We ran r2SCAN with spin–orbit coupling on CuIn2S3Cl [R-3m] and found that its valence spin splitting is 0.00 meV, its valence spin splitting coefficient α is 0.00 eV Å, its conduction spin splitting is 0.00 meV and its conduction spin splitting coefficient α is 0.00 eV Å. When KLiHg2Cl6 [R-3] is calculated with r2SCAN with spin–orbit coupling, the valence spin splitting is 0.00 meV, the valence spin splitting coefficient α is 0.00 eV Å, the conduction spin splitting is 0.00 meV and the conduction spin splitting coefficient α is 0.00 eV Å. When KNaY2F8 [Pmmm] is calculated with r2SCAN with spin–orbit coupling, the valence spin splitting is 0.00 meV, the valence spin splitting coefficient α is 0.00 eV Å, the conduction spin splitting is 0.00 meV and the conduction spin splitting coefficient α is 0.00 eV Å. We ran r2SCAN with spin–orbit coupling on schiavinatoite (NbBO4) and found that its valence spin splitting is 0.00 meV, its valence spin splitting coefficient α is 0.00 eV Å, its conduction spin splitting is 0.00 meV and its conduction spin splitting coefficient α is 0.00 eV Å. We ran r2SCAN with spin–orbit coupling on Tl4CdV5O15Cl [P4] and found that its valence spin splitting is 3 meV and its conduction spin splitting is 0.00 meV. When Ag2ScAsSe4 [Imma] is calculated with r2SCAN with spin–orbit coupling, the valence spin splitting is 0.00 meV, the valence spin splitting coefficient α is 0.00 eV Å, the conduction spin splitting is 0.00 meV and the conduction spin splitting coefficient α is 0.00 eV Å. We ran r2SCAN with spin–orbit coupling on C12H12B2N4 [P21/c] and found that its valence spin splitting is 0.00 meV, its valence spin splitting coefficient α is 0.00 eV Å, its conduction spin splitting is 0.00 meV and its conduction spin splitting coefficient α is 0.00 eV Å. When Na3GaS3 [P21/c] is calculated with r2SCAN with spin–orbit coupling, the valence spin splitting is 0.00 meV, the valence spin splitting coefficient α is 0.00 eV Å, the conduction spin splitting is 0.00 meV and the conduction spin splitting coefficient α is 0.00 eV Å.